{"compound": "clean (110) facet of Mo", "system": "reaction MoOF4 → MoF4* + O* at a full inhibitor layer of aniline (bound by aniline → C6H6N* + ½ H2; 2.6 per nm²), 10 Pa gas pressure, 1.54 nm² cell", "method": "transition-state theory on rev-vdW-DF2//r2SCAN+rVV10", "remark": "not checked against measurements; an unconfirmed saddle; each molecule is taken to wait as the bound ion; its electronic state is in doubt; the adsorbed precursor is ionized, so this holds only at about one per cell; the product can fall back, so it assumes a further step that takes 1 s; with estimated vibrations", "log10 of the net rate per site in s⁻¹ at 250 °C, ignoring competing reactions": -6.3, "log10 of the net rate per site in s⁻¹ at 400 °C, ignoring competing reactions": -7.1, "log10 of the net rate per site in s⁻¹ at 550 °C, ignoring competing reactions": -8.2}
{"compound": "hybrid organosilica glass (SiCOH) with CH2 substituted for one in four bridging oxygens (simulation cell Si32C16O48H32)", "system": "one triplet O2 molecule, at the top of the barrier in one periodic cell's bottleneck, closest contact 2.22 Å between O of the gas and H of the glass, opening centred 1.78 Å from the nearest atom of the undisturbed structure", "method": "r2SCAN+rVV10", "remark": "the glass is a bond-switching model; the search can miss sites where the gas takes an electron or reacts", "QTAIM charge of the molecule [e]": -0.02, "guest-to-free-molecule spin moment ratio": 0.99, "bond length of the molecule [Å]": 1.224, "maximum host-atom displacement [Å]": 0.58, "deformation energy of the glass [eV]": 0.11}
{"compound": "Pca2_1 Hf0.5Zr0.5O2 (010) slab in vacuum (2 cation layers)", "system": "polar axis c, Hf and Zr in alternate planes, in-plane lattice relaxed, with areas as cut, bare", "method": "PBEsol on r2SCAN+rVV10 geometries", "remark": "not checked against measurements; the film left that phase as it relaxed, and what it became depends on the search", "surface excess energy per unit area relative to the parent crystal, averaged over both sides [J m-2]": 1.548, "relative energy ΔE referenced to monoclinic P21/c bulk [meV per cation]": 1338.7, "abs(E_vac(top face) − E_vac(bottom face)) [eV]": 0.00}
{"compound": "neutral He atom interacting with a neutral V atom in vacuum", "system": "pair energy minus the sum of the isolated-atom energies, lowest state found", "method": "scalar-relativistic CCSD(T)", "remark": "not checked against measurements", "interaction energy ΔE_int at 0.05 Å [eV]": 9301.0, "interaction energy ΔE_int at 0.1 Å [eV]": 3508.7, "interaction energy ΔE_int at 0.125 Å [eV]": 2480.8, "interaction energy ΔE_int at 0.15 Å [eV]": 1847.9, "interaction energy ΔE_int at 0.2 Å [eV]": 1125.7, "interaction energy ΔE_int at 0.25 Å [eV]": 730.2}
{"compound": "Si(100)-(2×1), with one Cl on each dimer atom", "system": "one impact of a neutral 25 eV Ar atom, incident along the normal, on a line that passes 0.51 Å from Cl 1.9 Å above the top and 0.27 Å from Si at the top, slab at 0 K, depths below the host's highest atom, negative above it", "method": "r2SCAN molecular dynamics", "remark": "one trajectory, not a mean", "E_kin of the projectile at 45.9 fs [eV]": 3.02, "E_kin of the projectile at 63.7 fs [eV]": 1.76, "E_kin of the projectile at 87.9 fs [eV]": 1.18, "E_kin of the projectile at 116 fs [eV]": 0.73, "E_kin of the projectile at 200 fs [eV]": 0.28, "E_kin of the projectile at 242 fs [eV]": 0.28}
{"compound": "an isolated pair of neutral Ga and Zr atoms", "system": "lowest electronic state found, spin-unrestricted", "method": "scalar-relativistic r2SCAN", "⟨S**2⟩ at r = 1.3 Å": 0.76, "⟨S**2⟩ at r = 1.4 Å": 0.76, "⟨S**2⟩ at r = 1.5 Å": 0.76, "⟨S**2⟩ at r = 1.6 Å": 0.76, "⟨S**2⟩ at r = 1.8 Å": 0.78, "⟨S**2⟩ at r = 2 Å": 8.75}
{"compound": "neutral Li atom interacting with a neutral Nb atom in vacuum", "system": "spin treatment: unrestricted, state: lowest found", "method": "scalar-relativistic r2SCAN", "⟨S**2⟩ at r = 0.35 Å": 2.00, "⟨S**2⟩ at r = 0.4 Å": 2.00, "⟨S**2⟩ at r = 0.45 Å": 2.00, "⟨S**2⟩ at r = 0.5 Å": 2.00, "⟨S**2⟩ at r = 0.6 Å": 0.00, "⟨S**2⟩ at r = 0.7 Å": 0.00}
{"compound": "amorphous HfO2 with 6.7 OH/nm²", "system": "reaction O-H* + HfCp(NMe2)3 → O-Hf(C5H5)(NMe2)2* + HNMe2 (HfCp(NMe2)3 = (cyclopentadienyl)tris(dimethylamido)hafnium) at a full inhibitor layer of ethanol (bound by EtOH + OH* → C2H5O* + H2O; 5.9 per nm²), 10 Pa gas pressure, 1.19 nm² cell", "method": "transition-state theory on ωB97M-V//r2SCAN+rVV10", "remark": "not checked against measurements; a surface atom is drawn up, over an unknown barrier; an unconfirmed saddle; one patch of a glass that a learned potential made; with estimated vibrations", "log10 of the net rate per site in s⁻¹ at 150 °C, ignoring competing reactions": -26.3, "log10 of the net rate per site in s⁻¹ at 250 °C, ignoring competing reactions": -22.7, "log10 of the net rate per site in s⁻¹ at 350 °C, ignoring competing reactions": -20.2}
{"compound": "β-Si3N4(0001) surface with 6.0 NH2 groups and 6.0 NH groups per nm²", "system": "etch step (*N)2(*NH)ZrF + H2O(g) → (*N)2ZrF(OH)···*NH2 (H2O adding across the Zr-N back bond (to *NH); Zr in place of the reacting Si atom; the site also has a dative bond to *NH), 1.50 nm² surface cell", "method": "HSE06-D3(BJ)//r2SCAN+rVV10", "remark": "r2SCAN+rVV10 missed its lab check on barriers", "activation energy from the adsorbed state [eV]": 0.46, "transition state energy ETS referenced to the free reactants [eV]": -0.21, "back-reaction barrier [eV]": 0.77}
{"compound": "CH3CH(CH3)OH* dissociation to CH3C(CH3)OH* + H* at the (111) surface of iridium", "method": "rev-vdW-DF2", "remark": "this method missed its lab check", "activation barrier relative to the adsorbed reactant [eV]": 0.80, "ETS relative to the gas-phase reactant [eV]": -0.06}
{"compound": "neutral Cl atom interacting with a neutral Ag atom in vacuum", "system": "pair energy minus the sum of the isolated-atom energies, lowest state found", "method": "scalar-relativistic CCSD(T)", "remark": "not checked against measurements", "interaction energy ΔE_int at 0.3 Å [eV]": 5662.3, "interaction energy ΔE_int at 0.35 Å [eV]": 3907.0, "interaction energy ΔE_int at 0.4 Å [eV]": 2724.9, "interaction energy ΔE_int at 0.45 Å [eV]": 1958.8, "interaction energy ΔE_int at 0.5 Å [eV]": 1447.1, "interaction energy ΔE_int at 0.6 Å [eV]": 841.8}
{"compound": "α-PbO2 phase of TiO2 with 2 neodymium in place of titanium and 1 oxygen vacancy per 8 formula units", "system": "lowest in energy of the arrangements tried, cell shape and volume relaxed", "method": "HSE06 on r2SCAN+rVV10 geometries", "remark": "the same calculation in r2SCAN+rVV10 missed its lab check; the rutile cell is partly reconstructed; the α-PbO2-type cell is probably only metastable; the α-PbO2-type cell is partly reconstructed; these methods wrongly put other TiO2 phases below rutile; the α-PbO2-type cell's phonons weren't tested", "relative energy (rutile = 0) [meV per formula unit]": -120.6}
{"compound": "In-Zn-O in the amorphous phase (In:Zn at. ratio 1:5)", "system": "O atom (bonded to 5 Zn; to 4 Zn without the defect; 2.85 Å from the defect) at interstitial H (charge -1; as a hydroxyl; nearest metals Zn at 2.4 Å, Zn at 2.4 Å, Zn at 2.6 Å, Zn at 2.8 Å and Zn at 2.9 Å)", "method": "r²SCAN", "remark": "such values missed their lab check; a learned potential made the glass; it may ionize in a larger cell; metals trap two of the electrons, and in HSE06 such forms are almost never as stable as charge +1; includes a lasting rearrangement of the glass; the sign means little, as η is near 1", "¹⁷O quadrupolar coupling constant C_Q [MHz]": -2.50, "ηQ": 0.96}
{"compound": "OH-terminated β-Ga2O3(010) with 5.8 terminal OH/nm² plus 5.8 bridging OH/nm²", "system": "reaction OH* + MeSO3H → O3SMe* + H2O (surface group's replacement), 1.37 nm² surface cell", "method": "RPBE//r2SCAN+rVV10", "remark": "not checked against measurements", "adsorption energy prior to reaction, negative for binding [eV]": 0.11, "E(separated products) − E(separated reactants) [eV]": -0.28, "E_rxn with the gaseous product still adsorbed, relative to the separated reactants [eV]": -0.38, "energy of desorption of the gaseous product [eV]": 0.10}
{"compound": "(101) twinning boundary of C54 TiSi2", "system": "with c the longest axis and a the shortest", "method": "r2SCAN + Landauer transport", "remark": "this method missed its lab check on pure metals' clean boundaries", "ASR (area-specific resistance) [fΩ m²]": 0.952, "⟨R⟩, average electron reflection probability [%]": 38.0, "Landauer conductance divided by cross-sectional area [×10¹⁵ S/m²]": 0.3989}
{"compound": "Ru(0001), with a quarter layer of O in hcp hollows (2×2)", "system": "surface Ru atom (bonded to O and 9 Ru, and to Cl of the adsorbate; 1.1 Å below the adsorbate-free surface's top heavy atom; one of 4 alike) beside reacted GeCl4 (split into Cl2Ge (on O and Ru) and 2 × Cl (on Ru)), coverage 0.99 per nm²", "method": "PBEsol ΔSCF on r2SCAN+rVV10 geometries", "remark": "its lab check passed, but had no case like this; other products may be lower", "Ru 3d5/2 binding energy (referenced to the Fermi level, calibrated to one measured line) [eV]": 280.12, "ΔEB(Ru 3d5/2) relative to the substrate line [eV]": 0.12}
{"compound": "Al on Ta's site in amorphous Ta39Al14N47", "system": "mean over sites", "method": "r²SCAN", "remark": "not checked against measurements; a learned potential made the glass; some hops don't start from their lowest state; sites were chosen for an easy hop of the host's atom", "impurity–vacancy binding energy with a neighboring V_Ta (positive values mean attraction) [eV]": -0.01, "vacancy-mediated migration barrier into an adjacent Ta vacancy [eV]": 0.31, "Q − Q_self for the vacancy hop, with Ta as the self-diffusing atom (barrier difference less binding) [eV]": -1.15}
{"compound": "V_O-2H complex in a-InZnO with In:Zn = 5:1", "method": "HSE", "remark": "a learned potential made the glass; not checked against measurements; a larger cell would probably lower r2SCAN's barrier at some sites", "site-to-site standard deviation of the lowest single-hop barrier from two metal-bound H atoms to one metal-bound H and a hydroxyl group in charge state 0 [eV]": 0.22}
{"compound": "single Sb atom on freestanding h-BN monolayer with a 21.8° tilt grain boundary of pentagon-heptagon (5-7) pairs containing N-N bonds", "method": "HSE06+rVV10 on r2SCAN+rVV10 geometries", "remark": "the same calculation in r2SCAN+rVV10 missed its lab check", "maximum binding energy over all sites, relative to the free atom (positive = bound) [eV]": 0.84, "saddle-point energy for permeation relative to the free atom [eV]": 3.37, "ΔE at the most stable site, relative to an adatom on the defect-free sheet [eV]": -0.67, "saddle-point energy for permeation through the sheet, relative to an adatom on the pristine sheet [eV]": 3.54}
{"compound": "tetragonal Pt2CuIn", "space_group": "P4/mmm", "system": "monocrystalline with (110) top facet, current flow in the plane of that facet and normal to [001], zero surface specularity", "method": "r2SCAN + a Boltzmann size-effect model", "remark": "not checked against measurements; its bulk resistivity comes from a calculation that missed its lab check", "resistivity at 295 K for a film thickness of 5 nm [μΩ-cm]": 24.9, "resistivity at 295 K for a film thickness of 10 nm [μΩ-cm]": 17.5, "resistivity at 295 K for a film thickness of 20 nm [μΩ-cm]": 13.3}
{"compound": "β-Ga2O3 (C2/m) with I on 2.78% of the O sites (1.6×10²¹ cm⁻³)", "system": "periodic array of neutral dopants, site beside 3 Ga (1 of them tetrahedral), at the undoped r2SCAN lattice, no spin-orbit coupling", "method": "LAK on r2SCAN geometries", "remark": "not checked against measurements; forms that distort the whole host were lower", "energy shift of the bottom of the conduction band on doping, with the cores of the host atoms lined up [eV]": 0.049, "spectral weight retained by the conduction band edge [%]": 92, "I character of the CBM [%]": 1.5}
{"compound": "reaction of adsorbed MoNI with adsorbed H to produce adsorbed MoN and HI on the Mo/N-terminated (001) surface of β-Mo2N", "method": "rev-vdW-DF2", "remark": "this method missed its lab check; only an estimate, as no saddle converged", "activation energy relative to the separately adsorbed reactants [eV]": 2.55}
{"compound": "one W atom on free-standing monolayer 1H-TaS2 with O in place of one S of the upper face", "system": "at the transition state for passing through", "method": "rev-vdW-DF2", "vertical displacement from the sheet midplane, upward positive [Å]": -0.30, "Bader charge on the W atom [e]": 1.00, "atomic moment of tungsten by Hirshfeld analysis [μB]": 0.00, "M_tot [μB]": 0, "shortest W–O distance d_min [Å]": 1.98, "shortest W–S distance d_min [Å]": 2.26}
{"compound": "dissociative electron attachment to gas-phase SnOF2 yielding O⁻ and SnF2", "method": "CCSD(T)//ωB97X-D3(BJ)", "remark": "not checked against measurements", "0 K thermochemical limit for the reaction [eV]": 0.62}
{"compound": "gas-phase reaction Hacac → CH3CCC(CH3)O + H2O", "system": "Hacac: acetylacetone (enol)", "method": "PBE0-D3(BJ)", "remark": "not checked against measurements", "reaction enthalpy ΔrH at T = 298 K [kJ/mol]": 204.8, "entropy change on reaction at a temperature of 298 K and a pressure of 1 bar [J/(mol K)]": 177}
{"compound": "Sb interstitial in a-TaN", "system": "starting positions at the largest voids, after relaxation, mean over sites", "method": "r²SCAN", "remark": "this method missed its lab check; a learned potential made the glass; single hops understate the barrier to diffusion", "activation energy of the lowest-barrier elementary jump [eV]": 3.37, "transition-state solution energy for the easiest hop, relative to bulk antimony [eV]": 5.24}
{"compound": "rhombohedral ZnInGaO4", "space_group": "R3m", "system": "Ta atom occupying an In lattice site, ordered approximant, net defect charge +2 e, 1×10²⁶ defects/m³, e-ph scattering omitted", "method": "HSE06 (partly with r2SCAN force constants) + T-matrix and Boltzmann transport", "remark": "the same calculation in r2SCAN missed its lab check on dopants that give free carriers; the real, disordered material conducts heat much less well", "average phonon-defect scattering rate at 0.5 THz due to the mass difference only [ns⁻¹]": 0.0049, "average phonon-defect scattering rate at 1 THz due to the mass difference only [ns⁻¹]": 0.085, "average phonon-defect scattering rate at 1.5 THz due to the mass difference only [ns⁻¹]": 0.58, "average phonon-defect scattering rate at 2 THz due to the mass difference only [ns⁻¹]": 3.8, "average phonon-defect scattering rate at 3 THz due to the mass difference only [ns⁻¹]": 14, "average phonon-defect scattering rate at 4 THz due to the mass difference only [ns⁻¹]": 27}
{"compound": "gas-phase dissociative ionization e⁻ + AcOnBu → nBu + OAc⁺ (rearranged) + 2 e⁻", "system": "parent molecule: butyl acetate", "method": "r2SCAN-D4//ωB97X-D3(BJ)", "0 K thermochemical limit for the reaction [eV]": 11.28}
{"compound": "gas-phase fragmentation reaction [W(C6H6)(CO)3]⁺ → [C6H6]⁺ + W(CO)3", "method": "ωB97M-V//ωB97X-D3(BJ)", "remark": "not checked against measurements", "0 K dissociation energy [eV]": 5.48}
{"compound": "clean TiN(100) surface", "system": "reaction Ru(dmbd)(CO)3 → Ru(dmbd)(CO)2* + CO* (Ru(dmbd)(CO)3 = tricarbonyl(2,3-dimethylbutadiene)ruthenium) at a full inhibitor layer of acetic acid (bound by AcOH → C2H3O2* + ½ H2; 5.6 per nm²), less one molecule per cell,, 1.78 nm² supercell", "method": "optB88-vdW//r2SCAN+rVV10", "remark": "not checked against measurements; its electronic state is in doubt", "energy change of reaction from isolated reactants to adsorbed products [eV]": -0.16}
{"compound": "initially bare AlN(10-10), after adsorbing 9.7 HF per nm²", "system": "0.93 nm² cell", "method": "RPBE//r2SCAN+rVV10", "remark": "a rebuilt layer, which a real surface needn't reach", "change in vacuum level on surface modification, aligned to the potential in the slab interior [eV]": 1.12}
{"compound": "V_O in amorphous In-Ga-Zn-O (In:Ga:Zn = 3:1:1 at. ratio)", "system": "model 4 (168 atoms/cell), Fermi level at EC, reservoir ½O2", "method": "DD-PBE0", "remark": "a learned potential made the glass; not checked against measurements; the highest saddle's energy is only estimated", "formation energy of the most stable site plus percolation barrier for migration, charge +2 [eV]": 3.73}